compound; system; method; remark; integrated s spin density within the atom's PAW sphere [electrons]
amorphous InGaZnO4 with a low mass density of 4.75 g cm⁻³; "H atom (neighbours Zn at 1.57 Å (which has 3 O); nearest O at 2.65 and 2.70 Å) with the most spin in its sphere at interstitial H (charge 0; as H on metal; nearest metals Zn at 1.6 Å, Ga at 3.5 Å, Ga at 4.1 Å, Ga at 4.2 Å and In at 4.4 Å)"; r²SCAN; "a learned potential made the glass; this form is never the stable one in HSE06"; 0.173